First-principles data

| Formula | Case | Method | Remark | Result |
|---|---|---|---|---|
| Si(100)-(2×1) with one Si–OH and one Si–H per dimer and all Si–OH sites along the same edge of the row | reaction O-[C3H9Si]* + Ru(EtCp)2 → O-Ru(EtCp)* + [C3H9Si]EtCp (Ru(EtCp)2 = bis(ethylcyclopentadienyl)ruthenium) at a full inhibitor layer of (dimethylamino)trimethylsilane (bound by SiMe3(NMe2) + H* → SiC3H9* + C2H7N; 3.4 per nm²), 1.18 nm² cell, gas at 10 Pa | transition-state theory on optB88-vdW//r²SCAN+rVV10 | not checked against measurements; from a constrained structure, not a true saddle; with estimated vibrations | log10 of the probability of reaction per gas-surface collision at 250 °C -64.6 |
| the gas-phase reaction Ru(C6H6) + Si(OH)4 → RuH(OSi(OH)3)(C6H6) | second reactant: a molecular model of a silanol, in a model with no Si-H; surface modeled: silica | transition-state theory with Eckart tunneling on ωB97M-V//ωB97X-D3(BJ) (ωB97X-V for some structures) | not checked against measurements; another of the model's groups binds in the highest saddle, which may lie too low; needs a change of spin, so may be far slower; overstated, as the saddle lies below the reactants | high-pressure-limit log₁₀(reaction efficiency per collision) on the singlet PES at 100 °C -3.8; high-pressure-limit log₁₀(reaction efficiency per collision) on the singlet PES at 200 °C -4.4; high-pressure-limit log₁₀(reaction efficiency per collision) on the singlet PES at 300 °C -4.7; high-pressure-limit log₁₀(reaction efficiency per collision) on the singlet PES at 400 °C -4.9 |
| pristine (100) surface of TiN | reaction [C6H6N]* + WCl5 → Cl* + [C6H6N]WCl4 at a full inhibitor layer of aniline (bound by aniline → C6H6N* + ½ H2; 4.5 per nm²), 1.78 nm² cell, gas at 10 Pa | transition-state theory on rev-vdW-DF2//r²SCAN+rVV10 | not checked against measurements; an inhibitor lifts off the surface, over an unknown barrier; from a constrained structure, not a true saddle; with estimated vibrations | log10 of the probability of reaction per gas-surface collision at 400 °C 0.0 |
| pristine W(110) | reaction Mo(C6H6)2 → C12H11Mo* + H* (by C-H scission) at a full inhibitor layer of bis(dimethylamino)dimethylsilane (bound by SiMe2(NMe2)2 → SiC4H12N* + C2H6N*; 1.3 per nm²), less one molecule per cell,, 1.48 nm² cell, gas at 10 Pa | transition-state theory on rev-vdW-DF2//r²SCAN+rVV10 | not checked against measurements; a structure isn't fully relaxed; with estimated vibrations | log10 of the probability of reaction per gas-surface collision at 250 °C 0.0 |
| the gas-phase oxidative addition Ru(CH3)Cp(CO) + NH3 → RuH(CH3)(NH2)Cp(CO) | - | transition-state theory with Eckart tunneling on ωB97M-V//ωB97X-D3(BJ) | this method missed its lab check on rates; may be far slower at low pressure | log10 P_rxn (per collision, T = 100 °C, high-pressure limit) -11.8; log10 P_rxn (per collision, T = 200 °C, high-pressure limit) -10.4; log10 P_rxn (per collision, T = 300 °C, high-pressure limit) -9.4; log10 P_rxn (per collision, T = 400 °C, high-pressure limit) -8.7 |
| amorphous SiO2 surface with an OH density of 4.1 nm⁻² | reaction [C4H10O3P]* + Ru(PhEt)(Et-chd) → [C4H10O3P]Ru(PhEt)* + Et-chd (Ru(PhEt)(Et-chd) = (1-ethyl-1,4-cyclohexadiene)(ethylbenzene)ruthenium) at a full inhibitor layer of butylphosphonic acid (bound by BuPO3H2 + OH* → PC4H10O3* + H2O; 3.4 per nm²), 1.45 nm² cell, gas at 10 Pa | transition-state theory on rev-vdW-DF2//r²SCAN+rVV10 | not checked against measurements; no saddle was found; one patch of a glass that a learned potential made; the products lie above the transition state; the slab has a lower form; with estimated vibrations | log10 of the probability of reaction per gas-surface collision at 250 °C -27.8 |
| gas-phase ligand exchange Mo(CH2CHCH2)Cp(CO)2 + Al(CH3)3 → Mo(CH2CHCH2)(CH3)(CO)2 + Al(CH3)2Cp | - | transition-state theory with Eckart tunneling on ωB97M-V//ωB97X-D3(BJ) | not checked against measurements | log10 P_rxn (per collision, T = 100 °C, high-pressure limit) -28.9; log10 P_rxn (per collision, T = 200 °C, high-pressure limit) -23.4; log10 P_rxn (per collision, T = 300 °C, high-pressure limit) -20.4; log10 P_rxn (per collision, T = 400 °C, high-pressure limit) -18.2 |
| the gas-phase ligand exchange IrCp(CO)2 + Al(CH3)3 → Ir(CH3)(CO)2 + Al(CH3)2Cp | - | transition-state theory with Eckart tunneling on ωB97M-V//ωB97X-D3(BJ) | not checked against measurements; one step's saddle wasn't found in DFT | log10 P_rxn (per collision, T = 100 °C, high-pressure limit) -22.4; log10 P_rxn (per collision, T = 200 °C, high-pressure limit) -18.1; log10 P_rxn (per collision, T = 300 °C, high-pressure limit) -15.8; log10 P_rxn (per collision, T = 400 °C, high-pressure limit) -14.3 |
| metathesis reaction IrF6(g) + SiH3N(CH3)2(g) → Ir(N(CH3)2)F5(g) + SiH3F(g) | - | transition-state theory with Eckart tunneling on ωB97M-V//ωB97X-D3(BJ) | not checked against measurements; in ωB97M-V at 300 °C it's limited by collisions, so only an upper bound; needs a change of spin, so may be far slower; overstated, as the saddle lies below the reactants; strong spin-orbit coupling is left out | log10 of the reaction probability per collision (100 °C, quartet path, high-pressure limit) 0.0; log10 of the reaction probability per collision (200 °C, quartet path, high-pressure limit) 0.0; log10 of the reaction probability per collision (300 °C, quartet path, high-pressure limit) 0.0; log10 of the reaction probability per collision (400 °C, quartet path, high-pressure limit) 0.0 |
| gas-phase formation of SiHCl2NHNH2 and HCl from SiHCl3 and N2H4 by protonolysis | - | transition-state theory with Eckart tunneling on ωB97M-V//ωB97X-D3(BJ) | this method missed its lab check on rates | log10 P_rxn (per collision, T = 100 °C, high-pressure limit) -10.7; log10 P_rxn (per collision, T = 200 °C, high-pressure limit) -9.5; log10 P_rxn (per collision, T = 300 °C, high-pressure limit) -8.8; log10 P_rxn (per collision, T = 400 °C, high-pressure limit) -8.2 |
| Cu2O(100) surface bearing 5.6 bridging OH groups per nm², representing the native oxide of copper | reaction [C4H9S]* + Ru(EtCp)2 → EtCp* + [C4H9S]Ru(EtCp) (Ru(EtCp)2 = bis(ethylcyclopentadienyl)ruthenium) at a full inhibitor layer of butanethiol (bound by BuSH + OH* → C4H9S* + H2O; 5.6 per nm²), 1.43 nm² cell, gas at 10 Pa | transition-state theory on HSE06-D3(BJ)//r²SCAN+rVV10 | not checked against measurements; a surface atom is drawn up, over an unknown barrier; an inhibitor lifts off the surface, over an unknown barrier; from a constrained structure, not a true saddle; with estimated vibrations | log10 of the probability of reaction per gas-surface collision at 250 °C -65.3 |
| amorphous TiO2 surface with an OH density of 4.1 nm⁻² | reaction Ru(tmm)(CO)3 → Ru(tmm)(CO)2* + CO (Ru(tmm)(CO)3 = tricarbonyl(trimethylenemethane)ruthenium) at a full inhibitor layer of 3-hexyne (bound by hexyne + H* → C6H11*; 2.7 per nm²), 1.46 nm² cell, gas at 10 Pa | transition-state theory on optB88-vdW//r²SCAN+rVV10 | not checked against measurements; no saddle was found; one patch of a glass that a learned potential made; the products lie above the transition state; with estimated vibrations | log10 of the probability of reaction per gas-surface collision at 250 °C -21.6 |
| gas-phase formation of Hf(HCOO)Cl3 and HCl from HfCl4 and HCOOH by protonolysis | - | transition-state theory with Eckart tunneling on ωB97M-V//ωB97X-D3(BJ) | this method missed its lab check on rates | log10 P_rxn (per collision, T = 100 °C, high-pressure limit) -5.4; log10 P_rxn (per collision, T = 200 °C, high-pressure limit) -5.2; log10 P_rxn (per collision, T = 300 °C, high-pressure limit) -5.0; log10 P_rxn (per collision, T = 400 °C, high-pressure limit) -4.9 |
| amorphous HfO2 with 6.7 OH per nm², carrying the product of O-H* + MoO2Cl2 → O-MoO2Cl* + HCl | reaction MoO2Cl* + H2 → MoHO2* + HCl, 1.19 nm² cell, gas at 10 Pa | transition-state theory on rev-vdW-DF2//r²SCAN+rVV10 | not checked against measurements; no saddle was found; one patch of a glass that a learned potential made | log10 of the probability of reaction per gas-surface collision at 250 °C -14.5 |
| gas-phase reaction SiCl(CH3)3 + SiH(OSiH3)3 → SiH(CH3)3 + SiCl(OSiH3)3 | second reactant: a molecular model of a hydride; surface modeled: silica | transition-state theory with Eckart tunneling on ωB97M-V//ωB97X-D3(BJ) | not checked against measurements | log10 P_rxn (per collision, T = 100 °C, high-pressure limit) -30.1; log10 P_rxn (per collision, T = 200 °C, high-pressure limit) -25.1; log10 P_rxn (per collision, T = 300 °C, high-pressure limit) -21.8; log10 P_rxn (per collision, T = 400 °C, high-pressure limit) -19.5 |
| gas-phase protolysis Ti(N(CH3)2)4 + CH3OH → Ti(N(CH3)2)3(CH3O) + HN(CH3)2 | - | transition-state theory with Eckart tunneling on ωB97M-V//ωB97X-D3(BJ) | this method missed its lab check on rates; overstated, as the saddle lies below the reactants | log10 P_rxn (per collision, T = 100 °C, high-pressure limit) -5.7; log10 P_rxn (per collision, T = 200 °C, high-pressure limit) -5.7; log10 P_rxn (per collision, T = 300 °C, high-pressure limit) -5.7; log10 P_rxn (per collision, T = 400 °C, high-pressure limit) -5.6 |